A surface Hf atom (bonded to 5 O, and to S of the adsorbate; 1.6 Å below the adsorbate-free surface's top heavy atom) beside adsorbed atomic S on hydroxylated monoclinic HfO2 (-111) facet with 2.3 terminal OH and 2.3 μ-OH groups per nm² (adsorption density 0.76 nm⁻²) was studied in r²SCAN+rVV10 (remark: a bond of the surface opens), where its minimum bond distance r_min(Hf–O) equals 2.01 Å, its max. Hf-O bond distance equals 2.13 Å and its Hf–S bond length to the adsorbate equals 2.59 Å.
The manganese impurity atom on the (111) facet of Ir (space group #225) (surface: vicinal (332) (unreconstructed), step: B (close-packed, triangular microfacet), terrace width: 12.5 Å, coverage: 1 Mn/8.1 Å of step, configuration: step-attached adatom) was studied in r²SCAN+rVV10 on rescaled PBEsol geometries, where its atomic magnetic moment of manganese equals 4.1 Bohr magnetons.
Within r²SCAN, interstitially incorporated Rh in amorphous Si4O5N2 (q = +1, ensemble mean over amorphous models, lowest-energy site in each) (remark: this method missed its lab check; a learned potential made the glass) is found to have a minimum interatomic distance to Rh of 2.04 Å.
regular In–O bond, near-interface, Al2O3 on In0.5Ga0.5As(001) with cation termination (0.5 Å into the amorphous Al2O3 from interface 1, the upper cation-terminated (001) face of In0.5Ga0.5As against Al2O3, total charge 0, reaction: In-O + H2O → In-OH + H-O) was studied in HSE (remark: one path at one site in one model; not checked against measurements), where its initial-state energy, EIS, with the lone neutral site and H2O in the gas phase as the energy zero equals 0.62 eV and its transition-state energy relative to the isolated neutral site and gas-phase H2O equals 1.09 eV.
an extra Bi atom in amorphous W64B20N16 (relaxed from the largest voids, mean over sites) was studied in r²SCAN (remark: a learned potential made the glass), where its Bi Bader charge at the local minimum equals -0.01 e, its Bi Bader volume at the local minimum equals 21.0 Å³, its magnetic moment of Bi at rest (not at a saddle point) equals 0 Bohr magnetons and its minimum interatomic distance to Bi at its resting site equals 2.65 Å.
The reaction Na-O + HF → Na-F + H-O of one molecule with one Na-O bond in non-crystalline Na2Si2O5 (lowest of all such bonds tested) was studied in r²SCAN+rVV10 (remark: this method missed its lab check on reaction energies; a learned potential made the glass; the search is unsure in glasses with a metal), where its reaction energy ΔE referenced to the isolated molecule and the bare glass, negative if favorable equals -2.04 eV.
Within GGA-PBEsol, Pca2₁ ZrO2:N (3.12% anion-site substitution, 1.56% of O sites vacant for charge compensation) (epitaxially matched to polar-phase (111) at 0% in-plane biaxial strain, oriented to minimize its own energy, Zr32O61N2 cell) (remark: not checked against measurements) is found to have an energy relative to the polar orthorhombic Pca2_1 film of 0.0 meV per formula unit.
the reaction Zr(C2H5)CpCl2* → ZrCpCl2* + C2H5* on Al-terminated D023-ZrAl3(110) was studied in harmonic transition-state theory on rev-vdW-DF2 (remark: this method missed its lab check on barriers; a bond is so stretched that an adsorbate may be little more than its pieces), where its log10 kf(200 °C) in s⁻¹ equals 12.4, its log10 kf(300 °C) in s⁻¹ equals 12.4 and its log10 kf(400 °C) in s⁻¹ equals 12.5.